DFT results

## S at the Σ19 (331)[1-10] symmetric tilt grain boundary in fcc Cu, interstitial, 3.59 solute atoms per nm²
r²SCAN results
remark: the solute changed the boundary's structure
shortest S-Cu distance: 2.35 Å
shortest S-S distance: 2.53 Å
Bader charge of the S solute: -0.63 e
expansion normal to the boundary, relative to the clean one: 0.62 Å